With r2SCAN with semicore states, we obtain for an O atom (bonded to 2 In and 1 Ga at 1.83 to 2.11 Å) in amorphous InGaZnO4 with a low mass density of 5.53 g cm⁻³ (defect-free quenched configuration #2) (remark: such values missed their lab check; a learned potential made the glass) an oxygen-17 quadrupolar coupling C_Q of 5.47 MHz.